First-principles data

| formula | case | theory | remark | thermodynamic energy threshold E_thr at 0 K [eV] |
|---|---|---|---|---|
| OH⁻ + Sb DEA channel of gaseous Sb(OH) | - | ωB97M-V//ωB97X-D3(BJ) | not checked against measurements | 1.35 |
| the gas-phase dissociative ionization e⁻ + GaMe(OMe) → Ga(OMe) + CH3⁺ + 2 e⁻ | - | r2SCAN-D4//ωB97X-D3(BJ) | not checked against measurements | 11.06 |
| gas-phase dissociative ionization e⁻ + HfCl4(OMe2) → HfCl3(OMe2)⁺ + Cl + 2 e⁻ | - | r2SCAN-D4//ωB97X-D3(BJ) | not checked against measurements | 10.68 |
| gas-phase ion-pair formation e⁻ + Hf(MeCp)(NMe2) → Hf(NMe2)⁺ + MeCp⁻ + e⁻ | - | ωB97M-V//ωB97X-D3(BJ) | not checked against measurements; a ground state's spin is unsure; spin-contaminated | 8.43 |
| Ir⁺ + NO + 2e⁻ product channel in the electron ionization of gas-phase Ir(NO) | - | r2SCAN-D4//ωB97X-D3(BJ) | not checked against measurements; includes a large, rough spin-orbit shift; a ground state's spin is unsure | 12.02 |
| gas-phase dissociative electron attachment e⁻ + InCl2(OEt) → InCl2 + OEt⁻ | - | B2GP-PLYP-D3(BJ)//ωB97X-D3(BJ) | not checked against measurements | 1.32 |
| Au⁺ + NH3 + 2e⁻ product channel in the electron ionization of gas-phase Au(NH3) | - | ωB97M-V//ωB97X-D3(BJ) | not checked against measurements | 9.37 |
| dissociative electron attachment to gas-phase VOCl yielding VCl⁻ + O | - | ωB97M-V//ωB97X-D3(BJ) | not checked against measurements; unsure, as CCSD(T) disagrees | 5.14 |
| gas-phase electron–FeF(CO)2 collision process yielding the Fe(CO)2⁺ fragment ion, a neutral F atom and 2 free electrons | - | B2GP-PLYP-D3(BJ)//ωB97X-D3(BJ) | not checked against measurements; a ground state's spin is unsure; spin-contaminated | 11.01 |
| gas-phase dissociative electron attachment e⁻ + InCl2(OEt) → InCl2⁻ + OEt | - | ωB97M-V//ωB97X-D3(BJ) | not checked against measurements; a structure keeps a stray imaginary mode | -0.45 |
| electron-impact ion-pair formation from gas-phase Rh(NH3) giving NH3⁺ + Rh⁻ | - | r2SCAN-D4//ωB97X-D3(BJ) | not checked against measurements; an atom's spin-orbit lowering may be too small | 9.71 |
| gas-phase dissociative electron attachment e⁻ + NiCl2(NMe3) → NiCl2⁻ + NMe3 | - | ωB97M-V//ωB97X-D3(BJ) | not checked against measurements | -1.57 |
| gas-phase dissociative ionization e⁻ + InH2Et → InHEt + H⁺ + 2 e⁻ | - | PBE0-D3(BJ)//ωB97X-D3(BJ) | not checked against measurements | 16.51 |
| Cl⁻ production by DEA to gas-phase HfF2Cl2 with HfF2Cl as the neutral fragment | - | CCSD(T)//ωB97X-D3(BJ) | not checked against measurements | 1.73 |
| the gas-phase dissociative electron attachment e⁻ + SbBr3 → SbBr2⁻ + Br | - | r2SCAN-D4//ωB97X-D3(BJ) | not checked against measurements; a ground state's spin is unsure | 0.80 |
| gas-phase DEA pathway of Sc(SH)2 with Sc(SH)⁻ as the ionic fragment and SH as the neutral fragment | - | B2GP-PLYP-D3(BJ)//ωB97X-D3(BJ) | not checked against measurements | 2.81 |
| gas-phase dissociative ionization e⁻ + GaMe2(Me-amd) → GaMe(Me-amd) + CH3⁺ + 2 e⁻ | Me-amd: N,N'-dimethylacetamidinato | B2GP-PLYP-D3(BJ)//ωB97X-D3(BJ) | not checked against measurements | 13.05 |
| the gas-phase ion-pair formation e⁻ + BH2(OiPr) → BH2⁻ + OiPr⁺ (rearranged) + e⁻ | - | CCSD(T)//ωB97X-D3(BJ) | not checked against measurements; a ground state's spin is unsure | 11.51 |
| gas-phase electron–CuCl(PF3) collision process yielding the Cu(PF3)⁺ fragment ion, a neutral Cl atom and 2 free electrons | - | B2GP-PLYP-D3(BJ)//ωB97X-D3(BJ) | not checked against measurements | 11.47 |
| gas-phase dissociative electron attachment e⁻ + GaH2Et → GaH2⁻ + C2H5 | - | r2SCAN-D4//ωB97X-D3(BJ) | not checked against measurements | 1.64 |
| gas-phase dissociative ionization e⁻ + NiCl2(NHMe2) → NiCl2⁺ + HNMe2 + 2 e⁻ | - | ωB97M-V//ωB97X-D3(BJ) | not checked against measurements; a ground state's spin is unsure; spin-contaminated | 12.81 |
| the gas-phase dissociative ionization e⁻ + AlMe(NEtMe) → AlMe + NEtMe⁺ (rearranged) + 2 e⁻ | - | CCSD(T)//ωB97X-D3(BJ) | not checked against measurements | 7.59 |
| gas-phase dissociative electron attachment e⁻ + AlCpCl2 → AlCl2⁻ + Cp | - | ωB97M-V//ωB97X-D3(BJ) | not checked against measurements | 1.09 |
| gas-phase dissociative ionization e⁻ + Co(OMe)2 → Co(OMe)⁺ + OCH3 + 2 e⁻ | - | ωB97M-V//ωB97X-D3(BJ) | not checked against measurements | 11.46 |